DD-PBE0 on HSE06 geometries run on wurtzite ZnO in P6₃mc, #186, Cu_Zn defect, charge 0, spin 1/2, about Cs symmetry, nucleus: Cu with 4 O at 1.89 to 2.01 Å, part of the defect and with the most spin (remark: not checked against measurements; its structure isn't quite that of the measured centre) finished: quadrupole coupling eQVzz/h of ⁶³Cu = -159 MHz
LDA run on 2D NbOCl₂ (monolayer, NbOI₂ prototype), strain: +2% biaxial, structure: nonpolar, lattice: as in the polar phase (remark: not checked against measurements) finished: energy relative to the polar form = 63.64 meV per 8-atom cell
r2SCAN+rVV10 run on substrate-free Hf₀.₅Zr₀.₅O₂ film 8 cation layers thick, cut parallel to the (011) plane of the monoclinic P21/c crystal, alternating Hf and Zr planes, 5 H₂O adsorbed per 38 Å² cell on each surface (remark: not checked against measurements; some molecules are loosely bound and turn easily; sensitive to the arrangement of H; the k-mesh can miss a band edge) finished: ionisation energy (mean of both faces) = 5.87 eV, electron affinity (mean of both faces) = 1.46 eV, calculated band gap (counting any surface states) = 4.41 eV
HISS run on N on O's site in amorphous In-Ga oxide (In:Ga = 1:1), mean over sites (remark: a learned potential made the glass; not checked against measurements, and a related check on crystals missed) finished: transition level below conduction band (+1/-1) = 1.12 eV, transition level above valence band (+1/-1) = 2.51 eV
r2SCAN run on In-Zn-O in the amorphous phase (In:Zn at. ratio 1:5), Zn atom (bonded to 4 O; 2.54 Å from the defect) at interstitial H (charge +1; as a hydroxyl; nearest metals Zn at 2.3 Å, Zn at 2.4 Å, Zn at 2.4 Å, Zn at 2.5 Å and Zn at 2.9 Å) (remark: such values missed their lab check; a learned potential made the glass; includes a lasting rearrangement of the glass) finished: quadrupole coupling C_Q of ⁶⁷Zn = 18.0 MHz, field-gradient asymmetry η = 0.36
HSE06-D3(BJ)//r2SCAN+rVV10 run on H-covered Si(001)-2×1, reaction GeH3(g) + H* → GeH4(g) (abstraction by a radical) at a surface Si atom, 2.36 nm² cell (remark: its k-points omit Γ, so the gap may be too wide) finished: lowest unoccupied level of the slab (after the step, with any gaseous product gone, relative to vacuum) = -3.75 eV
transition-state theory on HSE06-D3(BJ)//r2SCAN+rVV10 run on non-crystalline Si₃N₄ with 4.3 surface NH₂ and 4.3 surface NH per square nanometer, reaction RuO4 → RuO4* (in which the surface's Si-N bond parts) at a full inhibitor layer of methanesulfonic acid (bound by MeSO3H + NH2* → CH3SO3* + NH3; 3.4 per nm²), A = 1.16 nm², P = 10 Pa (remark: not checked against measurements; a structure isn't fully relaxed; from a constrained structure, not a true saddle; its edge-sharing tetrahedra may be unusually reactive; its electronic state is in doubt; one patch of a glass that a learned potential made; other bonds change too; the final products' energy is unknown; the slab has a lower form; with estimated vibrations) finished: log10 of the net rate per site in s⁻¹, ignoring competing reactions (150 °C) = -45.9, log10 of the net rate per site in s⁻¹, ignoring competing reactions (250 °C) = -37.0, log10 of the net rate per site in s⁻¹, ignoring competing reactions (350 °C) = -30.9
HSE06 on r2SCAN geometries run on InGaZnO₄ (amorphous, quench rate = 270 K/ps), O atom (bonded to 1 In and 2 Ga; 1.79 Å from the defect) at interstitial H (charge +1; as a hydroxyl; nearest metals Ga at 2.4 Å, Ga at 2.6 Å, In at 2.7 Å, In at 2.8 Å and Ga at 2.9 Å) (remark: such values missed their lab check; a learned potential made the glass) finished: quadrupole coupling C_Q of ¹⁷O = 5.03 MHz
transition-state theory on HSE06-D3(BJ)//r2SCAN+rVV10 run on otherwise H-terminated Ge(110), reaction P(SiH3)3(g) → P(SiH3)2* + SiH3* (dissociative adsorption) at two bonded surface atoms (bare Ge and bare Ge), in-plane supercell area 1.36 nm² (remark: r2SCAN+rVV10 missed its lab check on barriers) finished: log10 of the rate constant of crossing the barrier in s⁻¹ (from the adsorbed state, 300 °C) = 9.4, log10 of the rate constant of crossing the barrier in s⁻¹ (from the adsorbed state, 400 °C) = 9.8, log10 of the rate constant of crossing the barrier in s⁻¹ (from the adsorbed state, 500 °C) = 10.2
r2SCAN+rVV10 with HSE06 band edges + a polaron self-interaction correction run on cristobalite-like GeSe₂ in I4̄2d, #122, La_Ge defect (remark: less sure for a partly filled d or f shell; a charge may not be stable; this method missed its lab check) finished: transition level above valence band (0/-1) = 0.88 eV, transition level below conduction band (0/-1) = 1.49 eV
r2SCAN run on amorphous oxide with a metal composition of In:Ga:Zn = 2:2:1, Ga atom (neighbours O at 1.79, 1.87, 1.88 and 2.00 Å; nearest metal Ga at 2.84 Å; 3.25 Å from the defect) at interstitial H (charge +1; as a hydroxyl; nearest metals Ga at 2.3 Å, Zn at 2.5 Å, Zn at 2.9 Å, In at 3.0 Å and In at 3.1 Å) (remark: such values missed their lab check; a learned potential made the glass) finished: quadrupole coupling C_Q of ⁷¹Ga = 31.2 MHz, field-gradient asymmetry η = 0.82
B2GP-PLYP-D3(BJ)//ωB97X-D3(BJ) run on gaseous Rh(allyl)(CO)2, name: (allyl)dicarbonylrhodium (remark: not checked against measurements) finished: vertical ionization energy = 8.31 eV, adiabatic ionization energy = 8.16 eV, adiabatic electron affinity = 0.44 eV, anion vertical detachment energy = 1.02 eV